DFT results

r2SCAN run on W2Nb (C2/m, No. 12) finished: atomic volume = 16.5 Å³/atom
HSE06 run on Mo3Nb5C4 (Cm, No. 8) finished: formation enthalpy = -0.48 eV per atom
HSE06 run on Y4O (Pm-3m, No. 221), constrained to the La4O lattice finished: electronic DOS in a window of about ±0.2 eV centered on the Fermi energy = 1.290 states/eV per atom
r2SCAN run on Al3CuNiPt (P3m1, No. 156) finished: electronic DOS in a window of about ±0.2 eV centered on the Fermi energy = 0.238 states/eV per atom, direction-averaged Drude plasma frequency = 6.077 eV, basal-plane Drude plasma energy ħω_p = 6.492 eV, ωp ∥ c = 5.150 eV, orientation-averaged ρλ product = 12.24 10⁻¹⁶ Ω m², ab-plane ρ × λ = 10.81 10⁻¹⁶ Ω m²